Simulation summary

InSb3S3Te3 (space group Pm)
functional: rev-vdW-DF2
volume: 28.5 Å³/atom

BPd6Sc2 (space group Fm-3m)
functional: DFT (r2SCAN)
density: 9.109 g/cm³
mean distance to the nearest neighbour: 2.264 Å
lattice constant a: 8.138 Å
mean distance from the Pd site to its first shell of neighbours: 2.089 Å

BaMg3O6Sr2 (space group C2), [100]–[010] shear strain: +3%
functional: hybrid DFT (HSE06)
theoretical smallest direct gap: 4.801 eV
hole mass (harmonic mean over directions): 2.772 m_e
energy relative to the unstrained cell: 1.892 meV/atom
shear stress: 1.278 GPa

CH6N4O4 (space group P2_1/c), at 4 gigapascals
functional: optB88-vdW
theoretical band gap: 2.02 eV

GeHgTe (space group C2/m)
functional: TM
remark: doubtful: it includes the strain energy of another functional's geometry
formation energy: 0.09 eV/atom

AgAl4Ni2 (space group R-3m)
functional: EAM (force field)
elastic constant C11: 93.93 GPa
elastic constant C12: 99.25 GPa
elastic constant C13: 85.10 GPa
elastic constant C33: 105.5 GPa
elastic constant C44: 32.52 GPa

FH7Lu8O8 (space group R3m), at 10 gigapascals
functional: hybrid DFT (HSE06)
volume: 11.1 Å³/atom

H8N2S2Sn4 (space group C2/c), +1% isotropic strain within the (001) plane
functional: DSH
theoretical band gap: 3.52 eV

N5Nb4Zr (space group C2/m)
functional: PET-OMat-S (machine-learned potential)
shear modulus (Hill average): 105.9 GPa
Young's modulus (Hill average): 280.4 GPa
Poisson's ratio (Hill average): 0.324
longitudinal speed of sound in a polycrystal: 7.210 km/s
transverse speed of sound in a polycrystal: 3.679 km/s
elastic Debye temperature: 546.7 K

Ir3V (space group I4/mmm)
functional: DFT (r2SCAN)
density of states within about 0.2 eV of the Fermi level: 0.684 states/eV per atom
mean Fermi velocity: 4.297 10⁵ m/s
shear modulus (Hill average): 207.6 GPa
Young's modulus (Hill average): 518.4 GPa
elastic constant C11: 531.3 GPa
elastic constant C12: 271.1 GPa

Au2In (space group P63/mmc)
functional: SevenNet-l3i5 (machine-learned potential)
volume: 19.7 Å³/atom

Co3Mo4NiRh8 (space group Cm)
functional: BEEF-vdW
remark: doubtful: it includes the strain energy of another functional's geometry
formation energy: -0.14 eV/atom